Computed values

| compound | case | method | remark | initial-state contribution to the O 1s binding energy shift from the average over O atoms in the defect-free film [eV] | O 1s binding energy shift without final-state effects, relative to the same atom in the absence of the defect [eV] |
|---|---|---|---|---|---|
| InGaZnO4 in the amorphous state | O atom (bonded to 1 Ga and 2 Zn; 3.66 Å from the defect) at interstitial H (charge -1; as a hydroxyl; nearest metals Ga at 2.2 Å, Zn at 2.3 Å, Ga at 2.7 Å, Ga at 2.7 Å and In at 3.0 Å) | r2SCAN meta-GGA | not checked against measurements; a learned potential made the glass; metals trap two of the electrons, and in HSE06 such forms are almost never as stable as charge +1; without the cell's charged background, about 0.2 eV higher per unit of positive charge; with the core hole its sign may differ | -0.50 | 0.05 |